InAlPAs (space group P3m1), (0001)-plane biaxial strain: -1.2% / PET-MAD-S 1.6 (machine-learned potential) / E_strain 3.351 meV per atom / mean in-plane stress (negative in compression) -1.872 GPa
sphalerite ZnTe, (111)-plane biaxial strain: -0.5% / CHGNet 0.3.0 (machine-learned potential) / E_strain 0.200 meV per atom / mean in-plane stress (negative in compression) -0.216 GPa
Pb2SnS2Se (space group I4/mmm), +1.5% biaxial strain in the (001) plane / SCAN / E_strain 4.982 meV per atom / mean in-plane stress (negative in compression) 1.977 GPa
TiSi3C4 (space group P-4m2), under biaxial strain of +2% in the (001) plane, other dimensions fixed / PET-OMat-S (machine-learned potential) / E_strain 11.76 meV per atom / mean in-plane stress (negative in compression) 8.079 GPa
YAlN2 (space group P3m1), (0001)-plane biaxial strain: +1.5% / LDA / E_strain 3.018 meV per atom / mean in-plane stress (negative in compression) 2.279 GPa
zinc-blende InP (space group F-43m), -0.5% uniaxial strain along [111] / PBE+D3(BJ) / E_strain 0.226 meV per atom / σ_uniaxial (tensile > 0) -0.530 GPa
GaAl2N3 (space group P3m1), -3% biaxial strain in the (0001) plane / PET-OMAD-S+D3(BJ) (machine-learned potential) / E_strain 28.98 meV per atom / mean in-plane stress (negative in compression) -15.26 GPa
antifluorite Rb2Se (space group Fm-3m), under biaxial strain of +1.5% in the (001) plane, other dimensions fixed / MS2 / E_strain 1.501 meV per atom / mean in-plane stress (negative in compression) 0.515 GPa